First-principles data

DFT-r2SCAN gives wurtzite MnO a m_e* of 0.39 m_e.